unsupported (001) nanosheet comprising 6 cationic layers of t-Hf0.5Zr0.5O2 (P42/nmc), clean (2×1) surface unit cell, Hf planes alternating with Zr planes, indexed to a 3.6 × 3.6 × 5.2 Å bulk cell / HSE06 on r2SCAN+rVV10 geometries (remark: not checked against measurements; it may have no barrier to the lower form; only metastable; the k-mesh can miss a band edge) / electron affinity E_vac − EC (bulk EC, avg. of both faces): 3.00 eV
free-standing rutile (P42/mnm) TiO2(110) slab with 4 cation layers, (2×1) surface cell of 38 Å², 1 H2O adsorbed per side / one-shot HSE06 on r2SCAN+rVV10 orbitals and geometries (remark: not checked against measurements; sensitive to the arrangement of H; one-shot gaps come out too wide in this compound; the k-mesh can miss a band edge) / EA (average of both surfaces): 3.21 eV / calculated bandgap (counting any surface states): 4.07 eV
slab model of the orthorhombic Pca21 ZrO2 (101) surface (free-standing, 6 cation layers), bulk polarization along c, pristine surfaces / r2SCAN+rVV10 (remark: not checked against measurements; it may have no barrier to the lower form; only metastable; the k-mesh can miss a band edge) / electron affinity χ of the positively poled surface, referenced to the bulk conduction band minimum: 1.44 eV / Eea relative to the bulk conduction-band edge (negatively polarised face): 2.93 eV
a free-standing (011) film of 8 cation layers cut from polar orthorhombic (Pca21) HfO2, polar axis c, at -1.5% biaxial strain, with 1 × (OH⁻ added on the positive face and H⁺ added on the negative face) per 36 Å² cell / r2SCAN+rVV10 (remark: not checked against measurements; sensitive to the arrangement of H; the k-mesh can miss a band edge) / electron affinity χ of the positively poled surface, referenced to the bulk conduction band minimum: 2.31 eV / Eea relative to the bulk conduction-band edge (negatively polarised face): 1.36 eV
a free-standing (001) film of 3 cation layers cut from rutile (P42/mnm) SnO2, bare / one-shot HSE06 on r2SCAN+rVV10 orbitals and geometries (remark: not checked against measurements; a one-shot gap may be too wide; the k-mesh can miss a band edge) / EA (average of both surfaces): 5.30 eV / calculated bandgap (counting any surface states): 2.07 eV
free-standing wurtzite (P6_3mc) ZnO(11-20) slab with 10 cation layers, exchange of one O for 2 F on both faces, 1 per face per 29 Å² cell / one-shot HSE06 on r2SCAN+rVV10 orbitals and geometries (remark: not checked against measurements; the k-mesh can miss a band edge) / electron affinity E_vac − EC (bulk EC, avg. of both faces): 5.03 eV
a free-standing (100) film of 8 cation layers cut from rock salt (Fm-3m) MgO, 2×2 cell, with 4 H2O taken up on each face per 35 Å² cell / r2SCAN+rVV10 (remark: not checked against measurements; sensitive to the arrangement of H; the k-mesh can miss a band edge) / electron affinity E_vac − EC (bulk EC, avg. of both faces): -0.77 eV
a free-standing (001) film of 6 cation layers cut from θ (C2/m) Al2O3, indexed on a 11.8 × 2.9 × 5.6 Å cell, 2×1 cell, with 2 NH3 taken up on each face per 34 Å² cell / r2SCAN+rVV10 (remark: not checked against measurements; sensitive to the arrangement of H; the k-mesh can miss a band edge) / electron affinity E_vac − EC (bulk EC, avg. of both faces): 0.56 eV